Calculated properties

r²SCAN predicts that a (110)-oriented surface of Co-Pt-Ni compound CoPt$_2$Ni$_4$ (C2/m) (10.0 Å thick) has a work function of 4.5 eV.
PET-OMat-S (machine-learned potential) gives a neutral vacant Ge site in Co$_3$Ga$_3$Ge (cobalt gallium germanide) (R-3m) (28-atom simulation cell, with respect to the elemental phases) a formation energy of 0.8 eV.
vdW-DF3-opt2 predicts that a (110)-oriented surface of Ta-Mo compound Ta$_3$Mo (Fm-3m) (6.9 Å thick) (remark: doubtful: it includes the strain energy of another functional's geometry) has a surface energy of 2.8 J/m2.
GGA-PBEsol predicts that the Nb-Rh compound Nb$_5$Rh (P2/m) has a volume of 17 Å³/atom.
HSE06 predicts that Ti replacing Sc in MgScCrS$_4$ (magnesium scandium chromium sulfide) (Imma) (on 1 of 4 sublattice sites) (remark: doubtful) has a theoretical widest gap near the Fermi level of 1.648 eV.
HSE06 predicts that a neutral vacant Zn site (site 1 of 2) in Sc$_2$Zn$_3$Si (scandium zinc silicide) (Fmmm) (36-atom simulation cell, with respect to the elemental phases) (remark: doubtful: it includes the strain energy of another functional's geometry) has a formation energy of 1.3 eV.
optPBE-vdW gives a (110)-oriented surface of V-Mo compound V$_5$Mo$_4$ (I4/mmm) (19.3 Å thick) (remark: doubtful: it includes the strain energy of another functional's geometry) a surface energy of 2.7 J/m2.
SCAN+rVV10 gives a 2D sheet of SnTe$_2$ (tin telluride) (R-3m) (1-layer) a cleavage energy of 0.4 J/m2.
r²SCAN predicts that B replacing Hg in stannite Cu$_2$HgGeS$_4$ (on 1 of 4 sublattice sites) has a lattice constant a of 5.404 Å, a lattice constant c of 10.48 Å, a mean distance from the doped site to its 4 nearest neighbours of 1.982 Å and a change in volume per atom of -3.938 %.
r²SCAN predicts that Nb replacing Mo in VMo$_2$CrN$_4$ (vanadium molybdenum chromium nitride) (P-6m2) (on 1 of 8 sublattice sites) has a substitution energy of -1.2 eV.
HSE06 predicts that Y$_4$CS$_3$ (I4/mmm) has a theoretical band gap of 0.0 eV.
HISS+SOC predicts that a neutral B antisite on the Ga site (site 1 of 3) in GaBAs$_2$ (P3m1) (48-atom supercell) has a theoretical widest gap near the Fermi level of 1.155 eV and a theoretical gap between filled and empty levels of 1.155 eV.